Calculated properties

β-Si3N4(0001) (Cl: 6.0 nm⁻², NH: 6.0 nm⁻²), etch step (*N)2(*NH)SiCl + HF(g) + H2O(g) → (*N)(*NH)SiClF + *NH + H2O(g) (HF breaking the Si-N back bond (to *N), with H2O as the proton's relay), 1.50 nm² surface cell by r2SCAN+rVV10 -> change in supercell dipole along the outward surface normal, from the pre-reaction surface to the post-reaction surface free of gaseous products -0.06 e Å
α-cristobalite SiO2(101) with 4.9 Si-CH3 per nm², etch step (*O)3Si(CH3) + HF(g) + NH3(g) → (*O)2SiF(CH3) + *OH + NH3(g) (HF breaking the Si-O back bond, with NH3 as the proton's relay), 1.63 nm² cell by r2SCAN+rVV10 -> change in supercell dipole along the outward surface normal, from the pre-reaction surface to the post-reaction surface free of gaseous products -0.17 e Å
F/Ge(100)-(2×1) with F-Ge-Ge-F dimers, etch step F2(g) → F (on a further Ge and a further Ge) + F (on the site's neighbour Ge), with the surface's Ge-Ge parted (the first reaction of F2 near the Ge-Ge back bond of (*Ge)2(*GeF)GeF), 1.28 nm² surface cell by r2SCAN+rVV10 -> Δμ⊥ per cell (initial surface → TS, outward positive) -0.01 e Å, change in outward dipole moment per cell from the initial surface to the adsorbed products -0.02 e Å
(100)-oriented Si0.5Ge0.5 with a 2×1 surface whose dimer atoms each carry one H, etch step (*GeH)(*Si)2Si(OH) + H2O(g) + H2O(g) → (*GeH)(*Si)Si(OH)2 + *SiH + H2O(g) (H2O breaking the Si-Si back bond, with a second H2O as the proton's relay), reacting Si initially bonded to O (1.66 Å), Si (2.35 Å), Si (2.36 Å) and Ge (2.47 Å), breaking the 2.36 Å bond, cell area 1.22 nm² by r2SCAN+rVV10 (remark: one random arrangement of the alloy) -> Δμ⊥ per cell (initial surface → TS, outward positive) 0.28 e Å, change in supercell dipole along the outward surface normal, from the pre-reaction surface to the post-reaction surface free of gaseous products 0.03 e Å
bare Si(100)-p(2×2) with asymmetric dimers, reaction Sn(NMe2)4 → Sn(NMe2)3* + NMe2* (dissociative adsorption), 1.18 nm² supercell by r2SCAN+rVV10 -> change in the cell's outward dipole with the products adsorbed, from the surface before the step 0.78 e Å